monoclinic SrBe(PO₄)F (P2₁/c) | r2SCAN+rVV10 | net spin moment: 0.00 Bohr magnetons per atom
trigonal FeZrI₆ (P3̄1c) | r2SCAN+rVV10 | net spin moment: 0.00 Bohr magnetons per atom
orthorhombic FePt₅Ga₂ (Cmmm) | r2SCAN | net spin moment: 0.00 Bohr magnetons per atom
orthorhombic Sc₄AuS₂ (Cmcm) | r2SCAN | net spin moment: 0.00 Bohr magnetons per atom
cubic Tl₂SnCl₆ (thallium hexachlorostannate) (Fm3̄m) | r2SCAN+rVV10 | net spin moment: 0.00 Bohr magnetons per atom
hexagonal BaMg₂ (P6₃/mmc) | r2SCAN | net spin moment: 0.00 Bohr magnetons per atom
tetragonal BaPbTi₂O₆ (I4mm) | r2SCAN | net spin moment: 0.00 Bohr magnetons per atom
monoclinic CdC₅N₄H₅Cl₃ (P2₁/c) | r2SCAN+rVV10 | net spin moment: 0.00 Bohr magnetons per atom
orthorhombic NbGaGe (Fdd2) | r2SCAN | net spin moment: 0.00 Bohr magnetons per atom
monoclinic ordered Hg₀.₀₆₂₅Zn₀.₉₃₇₅O (Cm) | B3LYP | net spin moment: 0.00 Bohr magnetons per atom
tetragonal ThGeS (I4/mmm) | r2SCAN+rVV10 | net spin moment: 0.00 Bohr magnetons per atom
zircon-type LuPO4 (I41/amd) | r2SCAN+rVV10 | net spin moment: 0.00 Bohr magnetons per atom
orthorhombic Cu₃PtO₆ (Cmmm) | r2SCAN | net spin moment: 0.00 Bohr magnetons per atom
Li3Ca3In8 (Immm) | r2SCAN+rVV10 | net spin moment: 0.00 Bohr magnetons per atom
triclinic Bi₁₆MnTi₁₅O₅₆ (P1̄) | r2SCAN (remark: the magnetic order is undecided) | net spin moment: 0.03 Bohr magnetons per atom
tetragonal Tl₅Al₃Se₈ (P4̄2m) | r2SCAN+rVV10 | net spin moment: 0.00 Bohr magnetons per atom
rhombohedral YCoSc₆Br₁₂ (R3̄) | r2SCAN+rVV10 | net spin moment: 0.00 Bohr magnetons per atom
tetragonal Sr₅Bi₃N (I4/mcm) | r2SCAN+rVV10 | net spin moment: 0.00 Bohr magnetons per atom
tetragonal Na₂NiH₄ (I4/mmm) | r2SCAN | net spin moment: 0.00 Bohr magnetons per atom
triclinic Mg₈Zn₈Si₁₆BiAs₃₁ (P1) | HSEsol | net spin moment: 0.00 Bohr magnetons per atom
tetragonal MgCdZn₂Te₄ (I4̄2m) | HSE06+D3 | net spin moment: 0.00 Bohr magnetons per atom
tetragonal ThOs₄B₄ (P4₂/n) | r2SCAN+rVV10 | net spin moment: 0.00 Bohr magnetons per atom
cubic Sr₈Al₁₂PoO₂₄Se (P4̄3m) | HSE06 | net spin moment: 0.00 Bohr magnetons per atom
rhombohedral Y₄As₃ (R3̄m) | r2SCAN+D4 | net spin moment: 0.00 Bohr magnetons per atom
La3CoO7 (Cmcm) | r2SCANh | net spin moment: 0.18 Bohr magnetons per atom
SrY2O4 (Pnma) | HSE06 | net spin moment: 0.00 Bohr magnetons per atom
cubic Hf₃TaRu₄ (Im3̄m) | r2SCAN | net spin moment: 0.00 Bohr magnetons per atom
Cu2HgGeTeSe3 (Cm) | r2SCAN+rVV10 | net spin moment: 0.00 Bohr magnetons per atom
K2Sr(CO3)2 (R-3m) | r2SCAN+rVV10 | net spin moment: 0.00 Bohr magnetons per atom
tetragonal Sr₁₆TiV₇O₃₂ (P4/mmm) | r2SCAN+U (remark: the magnetic order is undecided) | net spin moment: 0.02 Bohr magnetons per atom
monoclinic Nb₂CuSi₂ (C2/m) | r2SCAN | net spin moment: 0.00 Bohr magnetons per atom
monoclinic Ag₈Zn₄In (C2/m) | r2SCAN | net spin moment: 0.00 Bohr magnetons per atom